r2SCAN on HSE06 geometries run on gallium(III) nitride, F-for-N substitution adjacent to a Ca-for-Ga substitution, charge 0, spin 1/2, about C1 symmetry, nucleus: N with 4 Ga at 1.93 to 1.96 Å, 1.96 Å from the atom with the most spin, the higher in isotropic coupling's size of 2 such (remark: this charge is never the stable one; in a test radical the isotropic part was over 25% off the all-electron value) finished: ¹⁴N Fermi contact hyperfine constant = 42.9 MHz, axial part b of the ¹⁴N hyperfine interaction (A∥ = a_iso + 2b) = 4.37 MHz
DD-PBE0 on HSE06 geometries run on cubic boron nitride, Mg-for-B substitution adjacent to a C-for-B substitution, charge +1, spin 1/2, about Cs symmetry, nucleus: N with 3 B at 1.50 to 1.51 Å and 1 Mg at 1.83 Å, 3.02 Å from the atom with the most spin, mean of 2 alike finished: ¹⁴N Fermi contact hyperfine constant = 1.39 MHz, axial part b of the ¹⁴N hyperfine interaction (A∥ = a_iso + 2b) = 2.43 MHz, quadrupolar coupling constant C_Q for nitrogen-14 = -3.06 MHz, site spin magnetisation (Voronoi-cell integration) = 0.039 electrons
DD-PBE0 on HSE06 geometries run on aluminum nitride, S-for-N substitution adjacent to a Li-for-Al substitution, charge 0, spin 1/2, about Cs symmetry, nucleus: N with 3 Al at 1.89 to 1.90 Å and 1 Li at 2.21 Å, with the most spin finished: ¹⁴N Fermi contact hyperfine constant = 20.9 MHz, axial part b of the ¹⁴N hyperfine interaction (A∥ = a_iso + 2b) = 35.1 MHz, quadrupolar coupling constant C_Q for nitrogen-14 = 5.38 MHz, site spin magnetisation (Voronoi-cell integration) = 0.740 electrons
r2SCAN on HSE06 geometries run on sinoite (disilicon dinitride oxide), P-for-Si substitution adjacent to a B-for-Si substitution, charge +1, spin 1/2, about C1 symmetry, nucleus: N with 3 Si at 1.70 to 1.75 Å, 2.74 Å from the atom with the most spin (remark: not fully relaxed; in a test radical the isotropic part was over 25% off the all-electron value) finished: ¹⁴N Fermi contact hyperfine constant = 5.52 MHz, axial part b of the ¹⁴N hyperfine interaction (A∥ = a_iso + 2b) = 2.91 MHz
PBEsol on HSE06 geometries run on cassiterite (stannic oxide), N-for-O substitution adjacent to an In-for-Sn substitution, charge +3, spin 1/2, about C1 symmetry, nucleus: N with 2 O at 1.34 to 1.36 Å and 1 In at 2.29 Å, part of the defect and with the most spin finished: ¹⁴N Fermi contact hyperfine constant = 24.8 MHz, axial part b of the ¹⁴N hyperfine interaction (A∥ = a_iso + 2b) = 32.0 MHz, quadrupolar coupling constant C_Q for nitrogen-14 = 4.77 MHz, site spin magnetisation (Voronoi-cell integration) = 0.530 electrons
r2SCAN on HSE06 geometries run on beta-silicon nitride (P6₃/m), Rh-for-Si substitution, charge -2, spin 3/2, about Cs symmetry, nucleus: N with 3 Si at 1.70 to 1.75 Å, 4.53 Å from the atom with the most spin, mean of 2 alike (remark: in a test radical the isotropic part was over 25% off the all-electron value) finished: ¹⁴N Fermi contact hyperfine constant = 1.56 MHz, axial part b of the ¹⁴N hyperfine interaction (A∥ = a_iso + 2b) = 0.15 MHz
HSE06 run on magnesia, Mg monovacancy adjacent to a N-for-O substitution, charge +1, spin 1, about Cs symmetry, nucleus: N with 1 O at 1.30 Å and 1 Mg at 2.17 Å, part of the defect and with the most spin finished: ¹⁴N Fermi contact hyperfine constant = 38.2 MHz, axial part b of the ¹⁴N hyperfine interaction (A∥ = a_iso + 2b) = -20.4 MHz, quadrupolar coupling constant C_Q for nitrogen-14 = 2.50 MHz, η = 0.12, site spin magnetisation (Voronoi-cell integration) = 1.401 electrons, site-projected net spin of s character (PAW sphere) = 0.044 electrons
r2SCAN on HSE06 geometries run on hexagonal lanthanum(III) oxide (P-3m1), N-for-O substitution adjacent to an Al-for-La substitution, charge +2, spin 1/2, on the O site with 4 La at a mean 2.39 Å, about C1 symmetry, nucleus: N with 1 O at 1.37 Å, 1 Al at 1.94 Å and 2 La at 2.65 to 2.88 Å, part of the defect and with the most spin (remark: in a test radical the isotropic part was over 25% off the all-electron value) finished: ¹⁴N Fermi contact hyperfine constant = 47.1 MHz, axial part b of the ¹⁴N hyperfine interaction (A∥ = a_iso + 2b) = 34.4 MHz
HSE06 run on monoclinic gallia, N-for-O substitution adjacent to a Cl-for-O substitution, charge +1, spin 1/2, on the O site with 3 Ga at a mean 1.91 Å and the O site with 3 Ga at a mean 1.87 Å, about C1 symmetry, nucleus: N with 3 Ga at 1.89 to 1.93 Å, part of the defect and with the most spin finished: ¹⁴N Fermi contact hyperfine constant = 34.1 MHz, axial part b of the ¹⁴N hyperfine interaction (A∥ = a_iso + 2b) = 41.5 MHz, quadrupolar coupling constant C_Q for nitrogen-14 = 4.16 MHz, η = 0.14, site spin magnetisation (Voronoi-cell integration) = 0.888 electrons, site-projected net spin of s character (PAW sphere) = 0.023 electrons